When the gas-phase reaction GaMe2(nBu) → GaMe2 + nBu is calculated with a collision-limit estimate on ωB97M(2)//PBE0-D3(BJ) (remark: not checked against measurements), the upper bound on log10(k∞/s⁻¹) at 200 °C is -13.7, the upper bound on log10(k∞/s⁻¹) at 300 °C is -7.8 and the upper bound on log10(k∞/s⁻¹) at 400 °C is -3.7.

We ran a collision-limit estimate on CCSD(T)//PBE0-D3(BJ) on the gas-phase reaction Zn(NMe2)(OH) → Zn(OH) + NMe2 (remark: not checked against measurements) and found that its upper bound on log10(k∞/s⁻¹) at 200 °C is -14.6, its upper bound on log10(k∞/s⁻¹) at 300 °C is -8.8 and its upper bound on log10(k∞/s⁻¹) at 400 °C is -4.8.